First-principles data

Ti₃AlB₄ (space group Pmmm, no. 47) was studied in r2SCAN meta-GGA, where its elastic constant C11 equals 508 GPa, its elastic constant C12 equals 92.0 GPa, its elastic constant C13 equals 82.7 GPa, its elastic constant C22 equals 362 GPa, its elastic constant C23 equals 117 GPa and its elastic constant C33 equals 367 GPa.
C₁₂H₁₉BiN₂O₄S (space group Pc, no. 7) was studied in r2SCAN+rVV10, where its elastic constant C46 equals -0.1 GPa.
Within r2SCAN meta-GGA, Hf₂NiP (space group P2₁/m, no. 11) is found to have an elastic constant C46 of 9.2 GPa.
Within r2SCAN meta-GGA, La₅Ir₂Ag (space group I4/mcm, no. 140) is found to have an elastic constant C11 of 64.5 GPa, an elastic constant C12 of 51.7 GPa, an elastic constant C13 of 33.4 GPa, an elastic constant C33 of 50.7 GPa, an elastic constant C44 of -0.1 GPa and an elastic constant C66 of 17.2 GPa.
Ca₂MgCu₄Si₃ (space group P-4m2, no. 115) was studied in r2SCAN meta-GGA, where its elastic constant C11 equals 162 GPa, its elastic constant C12 equals 30.8 GPa, its elastic constant C13 equals 66.6 GPa, its elastic constant C33 equals 130 GPa, its elastic constant C44 equals 42.6 GPa and its elastic constant C66 equals 40.3 GPa.
Within r2SCAN+U, VSiO₃ (space group C2/c, no. 15) is found to have an elastic constant C46 of -3.8 GPa.
Within r2SCAN+rVV10, BiSb₇ (space group Pm, no. 6) is found to have an elastic constant C11 of 111 GPa, an elastic constant C12 of 7.3 GPa, an elastic constant C13 of 8.9 GPa, an elastic constant C22 of 95.6 GPa, an elastic constant C23 of 44.4 GPa and an elastic constant C33 of 54.9 GPa.
Within r2SCAN+rVV10, C₂₈H₂₀Fe₂N₄O₂₀Sr (space group P-1, no. 2) is found to have an elastic constant C24 of 8.5 GPa, an elastic constant C25 of 1.8 GPa, an elastic constant C26 of 1.4 GPa, an elastic constant C34 of -3.9 GPa, an elastic constant C35 of -4.7 GPa and an elastic constant C36 of -1.6 GPa.
Au₂GaTe₃ (space group Cc, no. 9) was studied in r2SCAN+rVV10, where its elastic constant C46 equals -5.0 GPa.
Within r2SCAN meta-GGA, Ni₉AlB₈ (space group Cmcm, no. 63) is found to have an elastic constant C11 of 429 GPa, an elastic constant C12 of 176 GPa, an elastic constant C13 of 166 GPa, an elastic constant C22 of 366 GPa, an elastic constant C23 of 213 GPa and an elastic constant C33 of 384 GPa.
FeRuIrAl (space group F-43m) was studied in r2SCAN meta-GGA, where its elastic constant C11 equals 393 GPa, its elastic constant C12 equals 172 GPa and its elastic constant C44 equals 154 GPa.
Within r2SCAN meta-GGA, Ti₄ZnAl₃ (space group P4/mmm, no. 123) is found to have an elastic constant C11 of 221 GPa, an elastic constant C12 of 46.5 GPa, an elastic constant C13 of 87.6 GPa, an elastic constant C33 of 182 GPa, an elastic constant C44 of 118 GPa and an elastic constant C66 of 45.0 GPa.
Within r2SCAN meta-GGA, SrHfO₃ (strontium hafnium oxide) (space group P4/mbm, no. 127) is found to have an elastic constant C11 of 269 GPa, an elastic constant C12 of 94.2 GPa, an elastic constant C13 of 98.7 GPa, an elastic constant C33 of 381 GPa, an elastic constant C44 of 100 GPa and an elastic constant C66 of 127 GPa.
Within r2SCAN meta-GGA, Y₂SiAs (space group Cmcm, no. 63) is found to have an elastic constant C44 of 35.7 GPa, an elastic constant C55 of 94.3 GPa and an elastic constant C66 of 50.0 GPa.
Within r2SCAN meta-GGA, Y8PtGa2 (space group C2/m) is found to have an elastic constant C11 of 80.9 GPa, an elastic constant C12 of 37.8 GPa, an elastic constant C13 of 42.8 GPa, an elastic constant C22 of 91.2 GPa, an elastic constant C23 of 49.6 GPa and an elastic constant C33 of 83.3 GPa.
KCoP₃O₉ (space group P-6c2, no. 188) was studied in r2SCAN+U, where its elastic constant C11 equals 119 GPa, its elastic constant C12 equals 40.7 GPa, its elastic constant C13 equals 46.0 GPa, its elastic constant C33 equals 110 GPa and its elastic constant C44 equals 29.8 GPa.